Computed values

difluorochlorine(III) hexafluoroarsenate [C2/c] was studied in r2SCAN+rVV10 shifted to the HSE06 gap, where its zero-frequency electronic refractive index equals 1.50, its high-frequency dielectric constant equals 2.26, its refractive index n (λ = 589 nm) equals 1.52, its long-wavelength birefringence equals 0.195, its birefringence at a wavelength of 589 nm equals 0.208 and its Vd equals 52.